According to r²SCAN+rVV10, the beryllium aluminum oxide BeAl2O4 [Fd-3m] has a density of 3.72 g/cm³, an energy above competing phases of 54 meV/atom and a cohesive energy of 6.49 eV/atom. In the lab, BeAl2O4 (chrysoberyl, Pnma) shows a density of 3.7 g/cm³ (from specific gravity).
At the DFT-r2SCAN level, BaB4C2N2 [Cmce] shows a density of 3.13 g/cm³, an energy above competing phases of 9 meV/atom and a cohesive energy of 6.53 eV/atom.